HISS gives the (10-10) surface of Hf6VAs2 (space group P-62m) (6.4 Å film) a density of electronic states g(E) within roughly 0.2 eV on either side of the Fermi level of 0.719 states/eV per atom.
HISS gives a (0001)-oriented surface of Pd$_2$SnSe$_3$ (space group P$\bar{3}$m1) (5.0 Å thick film) a density of electronic states g(E) within roughly 0.2 eV on either side of the Fermi level of 0.597 states/eV per atom.
r2SCAN gives a (10$\bar{1}$0)-oriented surface of CaPtGe (space group P$\bar{6}$2m) (12.1 Å thick film) a density of electronic states g(E) within roughly 0.2 eV on either side of the Fermi level of 0.418 states/eV per atom.
r2SCAN+D3(BJ) gives a (001)-oriented surface of La$_2$Rh$_2$Zn (space group C2/c) (7.7 Å thick film) a density of electronic states g(E) within roughly 0.2 eV on either side of the Fermi level of 0.513 states/eV per atom.
HISS predicts that a two-dimensional structure of Hf$_2$TiTe$_6$ (space group R$\bar{3}$) (layer count 2) (remark: doubtful: the k-mesh, or the interpolation on it, may be too coarse) has a density of electronic states g(E) within roughly 0.2 eV on either side of the Fermi level of 0.104 states/eV per atom.
HSE06 predicts that a (100)-oriented surface of MgLaSn (space group P4/nmm) (4.6 Å thick film) has a density of electronic states g(E) within roughly 0.2 eV on either side of the Fermi level of 0.697 states/eV per atom.
HSE06 predicts that a (100)-oriented surface of In$_3$AsSb$_2$ (space group C2/m) (9.1 Å thick film) has a density of electronic states g(E) within roughly 0.2 eV on either side of the Fermi level of 0.339 states/eV per atom.
rev-vdW-DF2 gives Ti$_2$MoCu (space group Fm$\bar{3}$m) a density of electronic states g(E) within roughly 0.2 eV on either side of the Fermi level of 0.810 states/eV per atom and an average band velocity magnitude at E$_F$ of 3.452 10⁵ m/s.
r2SCAN gives the (110) surface of Nb5Ru (space group P4/mmm) (6.8 Å film) a density of electronic states g(E) within roughly 0.2 eV on either side of the Fermi level of 1.160 states/eV per atom.
rev-vdW-DF2 predicts that a (10$\bar{1}$0)-oriented surface of Sc$_2$Zn$_3$Al (space group P6$_3$/mmc) (13.6 Å thick film) has a density of electronic states g(E) within roughly 0.2 eV on either side of the Fermi level of 0.955 states/eV per atom.
r2SCAN predicts that a (110) film of YScPd2 (about 7 Å thick, with Ni for the outermost Pd) has a density of electronic states g(E) within roughly 0.2 eV on either side of the Fermi level of 0.624 states/eV per atom.
r2SCAN gives a (100)-oriented surface of Fe$_2$Co$_3$Ni$_2$ (space group C2/m) (7.7 Å thick film) a density of electronic states g(E) within roughly 0.2 eV on either side of the Fermi level of 0.680 states/eV per atom, a spin polarization around the Fermi energy of -63.44 % and a maximum site-projected spin moment of 3.233 μB.
r2SCAN gives VTa2NbC4 (space group R-3m) a density of electronic states g(E) within roughly 0.2 eV on either side of the Fermi level of 0.371 states/eV per atom.
r2SCAN predicts that a sheet of Ta2NbMo2S10 (space group Cm) (2 layers) has a density of electronic states g(E) within roughly 0.2 eV on either side of the Fermi level of 0.369 states/eV per atom.
HISS gives SrAu2ZnSn (space group I-4m2) a density of electronic states g(E) within roughly 0.2 eV on either side of the Fermi level of 0.400 states/eV per atom.
HSE06 predicts that a (110)-oriented surface of Hf$_2$VZn (space group P4/mmm) (16.2 Å thick film) has a density of electronic states g(E) within roughly 0.2 eV on either side of the Fermi level of 0.482 states/eV per atom, a spin polarization around the Fermi energy of -22.30 % and a maximum site-projected spin moment of 2.379 μB.